DFT results

When La$_{4}$Sc [I4/mmm, No. 139] is calculated with r²SCAN+SOC (remark: doubtful: it includes the strain energy of another functional's geometry), the enthalpy of formation is 0.03 eV/atom.
When RbScTl$_{2}$Cl$_{6}$ [R3, No. 146] is calculated with DFT (r2SCAN) (remark: doubtful: it includes the strain energy of another functional's geometry), the enthalpy of formation is -1.90 eV/atom.
We ran MACE-MPA-0 (machine-learned potential) on Nb$_{5}$V$_{3}$Pd [Imm2, No. 44] and found that its enthalpy of formation is -0.05 eV/atom.
We ran DFT (PBEsol) on Cu$_{2}$Al$_{4}$AsPSe$_{4}$ [C222, No. 21] (remark: doubtful: it relaxed to a cell whose proportions differ from the given one's by over 8%) and found that its enthalpy of formation is -0.56 eV/atom.
When Ca2Zn3Al [P63/mmc] is calculated with PET-MAD-S 1.6 (machine-learned potential), the enthalpy of formation is -0.35 eV/atom.
When Ga2AlAsTeS2 [Cm] is calculated with rSCAN (remark: doubtful: it includes the strain energy of another functional's geometry), the enthalpy of formation is -0.65 eV/atom.
When Ca$_{3}$Cu$_{2}$O$_{5}$ [Immm, No. 71] is calculated with DFT (PBEsol), the enthalpy of formation is -2.09 eV/atom.
When ZrCoNi$_{5}$Si$_{6}$ [Cmm2, No. 35] is calculated with MACE-MPA-0 (machine-learned potential), the enthalpy of formation is -0.58 eV/atom.
We ran PET-OMAD-S (machine-learned potential) on B$_{3}$N$_{2}$P [I-4m2, No. 119] and found that its enthalpy of formation is -0.63 eV/atom.
When La$_{12}$AgAu$_{2}$Zn$_{6}$Al$_{3}$ [C2, No. 5] is calculated with DFT (PBEsol), the enthalpy of formation is -0.36 eV/atom.
We ran hybrid DFT (HSE06) on CrAl$_{2}$ [I4$_{1}$/amd, No. 141] (remark: doubtful: it includes the strain energy of another functional's geometry) and found that its enthalpy of formation is -0.09 eV/atom.
We ran r²SCAN+SOC on Ca$_{2}$Pd$_{3}$Bi [R-3m, No. 166] (remark: doubtful: it includes the strain energy of another functional's geometry) and found that its enthalpy of formation is -0.66 eV/atom.